Computed values

PBE gives a (110) film of RuAl (about 8 Å thick, with Ta for the outermost Al) an average nearest-neighbor distance ⟨d_NN⟩ of 2.601 angstrom, a vertical distance between the top and bottom atoms of 6.538 angstrom and a shortest interatomic distance between a substituted site and the remainder of the film of 2.601 angstrom.
PBEsol predicts that the (100) facet of HfSnO4 in Cmmm (13.6-Å-thick slab) has an average nearest-neighbor distance ⟨d_NN⟩ of 2.023 angstrom, a z_max − z_min of the slab's atomic positions of 12.95 angstrom and a minimum distance between any two atoms of 1.958 angstrom.
PBEsol gives the (100) facet of orthorhombic nickel germanide in Pnma (5.3-Å-thick slab) an average nearest-neighbor distance ⟨d_NN⟩ of 2.329 angstrom, a z_max − z_min of the slab's atomic positions of 4.662 angstrom and a minimum distance between any two atoms of 2.296 angstrom.
PBEsol predicts that a (100)-oriented film of niobium trialuminide (NbAl3) (thickness ≈ 8 Å, W substituted for the outermost Al) has an average nearest-neighbor distance ⟨d_NN⟩ of 2.691 angstrom, a vertical distance between the top and bottom atoms of 6.093 angstrom and a shortest interatomic distance between a substituted site and the remainder of the film of 2.709 angstrom.
PBE predicts that the (100) facet of ordered Cd0.2Zn0.8Te in I-4m2 (8.9-Å-thick slab) has an average nearest-neighbor distance ⟨d_NN⟩ of 2.655 angstrom, a z_max − z_min of the slab's atomic positions of 7.266 angstrom and a minimum distance between any two atoms of 2.619 angstrom.
PBEsol gives the (001) surface of FeGa3 in P42/mnm (16.2 Å film) an average nearest-neighbor distance ⟨d_NN⟩ of 2.374 angstrom, a z_max − z_min of the slab's atomic positions of 16.09 angstrom and a minimum distance between any two atoms of 2.305 angstrom.
PBE gives the (100) facet of SnCd2F6 in I4/mmm (4.0-Å-thick slab) an average nearest-neighbor distance ⟨d_NN⟩ of 2.217 angstrom, a z_max − z_min of the slab's atomic positions of 3.472 angstrom and a minimum distance between any two atoms of 2.199 angstrom.
PBEsol predicts that the (100) facet of NbNiAl2 in I-4m2 (5.7-Å-thick slab) has an average nearest-neighbor distance ⟨d_NN⟩ of 2.587 angstrom, a z_max − z_min of the slab's atomic positions of 3.968 angstrom and a minimum distance between any two atoms of 2.540 angstrom.
PBEsol gives a (111)-oriented film of HfIr3 (thickness ≈ 9 Å, Zr substituted for the outermost Hf) an average nearest-neighbor distance ⟨d_NN⟩ of 2.717 angstrom, a vertical distance between the top and bottom atoms of 6.827 angstrom and a shortest interatomic distance between a substituted site and the remainder of the film of 2.774 angstrom.
PBEsol predicts that the (11-20) facet of zinc silicon nitride (ZnSiN2) in R-3m (7.1-Å-thick slab) has an average nearest-neighbor distance ⟨d_NN⟩ of 1.904 angstrom, a z_max − z_min of the slab's atomic positions of 5.779 angstrom and a minimum distance between any two atoms of 1.816 angstrom.
PBE predicts that the (010) facet of TaNbWC3 in Imm2 (6.7-Å-thick slab) has an average nearest-neighbor distance ⟨d_NN⟩ of 2.139 angstrom, a z_max − z_min of the slab's atomic positions of 4.684 angstrom and a minimum distance between any two atoms of 2.017 angstrom.
PBE predicts that the (100) surface of Al5NP4 in Imm2 (7.5 Å film) has an average nearest-neighbor distance ⟨d_NN⟩ of 2.156 angstrom, a z_max − z_min of the slab's atomic positions of 6.288 angstrom and a minimum distance between any two atoms of 1.817 angstrom.
PBE gives the (10-10) facet of wurtzite zinc sulphide in P63mc (10.0-Å-thick slab) an average nearest-neighbor distance ⟨d_NN⟩ of 2.297 angstrom, a z_max − z_min of the slab's atomic positions of 8.114 angstrom and a minimum distance between any two atoms of 2.225 angstrom.
PBE gives the (010) facet of Nb3CN2 in Immm (4.4-Å-thick slab) an average nearest-neighbor distance ⟨d_NN⟩ of 2.148 angstrom, a z_max − z_min of the slab's atomic positions of 2.656 angstrom and a minimum distance between any two atoms of 2.121 angstrom.
PBE predicts that the (100) surface of CsAuBr3 perovskite in I4/mmm (11.9 Å film) has an average nearest-neighbor distance ⟨d_NN⟩ of 2.755 angstrom, a z_max − z_min of the slab's atomic positions of 11.37 angstrom and a minimum distance between any two atoms of 2.428 angstrom.
PBEsol gives the (10-10) facet of lithium thiogallate (LiGaS2) in P-3m1 (15.3-Å-thick slab) an average nearest-neighbor distance ⟨d_NN⟩ of 2.464 angstrom, a z_max − z_min of the slab's atomic positions of 14.41 angstrom and a minimum distance between any two atoms of 2.348 angstrom.
PBE predicts that the (110) facet of B2 nickel monoaluminide (12.3-Å-thick slab) has an average nearest-neighbor distance ⟨d_NN⟩ of 2.476 angstrom, a z_max − z_min of the slab's atomic positions of 10.40 angstrom and a minimum distance between any two atoms of 2.421 angstrom.
PBE gives the (100) facet of ordered PtGe0.5Si0.5 in Pmma (5.0-Å-thick slab) an average nearest-neighbor distance ⟨d_NN⟩ of 2.457 angstrom, a z_max − z_min of the slab's atomic positions of 2.601 angstrom and a minimum distance between any two atoms of 2.438 angstrom.
PBE gives the (110) facet of W2AlSi3 in P4mm (6.9-Å-thick slab) an average nearest-neighbor distance ⟨d_NN⟩ of 2.579 angstrom, a z_max − z_min of the slab's atomic positions of 4.677 angstrom and a minimum distance between any two atoms of 2.490 angstrom.
PBE predicts that the (111) surface of fluorite-type CoSi2 in Fm-3m (15.5 Å film) has an average nearest-neighbor distance ⟨d_NN⟩ of 2.313 angstrom, a z_max − z_min of the slab's atomic positions of 13.75 angstrom and a minimum distance between any two atoms of 2.292 angstrom.
PBEsol predicts that the (111) surface of bcc Fe in Im-3m (5.6 Å film) has an average nearest-neighbor distance ⟨d_NN⟩ of 2.359 angstrom, a z_max − z_min of the slab's atomic positions of 4.666 angstrom and a minimum distance between any two atoms of 2.333 angstrom.
PBE predicts that the (010) surface of NbWMo in Fmm2 (6.8 Å film) has an average nearest-neighbor distance ⟨d_NN⟩ of 2.734 angstrom, a z_max − z_min of the slab's atomic positions of 4.641 angstrom and a minimum distance between any two atoms of 2.694 angstrom.
PBE gives the (110) facet of Li2PtSb in F-43m (9.0-Å-thick slab) an average nearest-neighbor distance ⟨d_NN⟩ of 2.634 angstrom, a z_max − z_min of the slab's atomic positions of 7.379 angstrom and a minimum distance between any two atoms of 2.573 angstrom.
PBE predicts that the (11-20) surface of Cu5Zn2 in R-3m (3.9 Å film) has an average nearest-neighbor distance ⟨d_NN⟩ of 2.499 angstrom, a z_max − z_min of the slab's atomic positions of 2.709 angstrom and a minimum distance between any two atoms of 2.417 angstrom.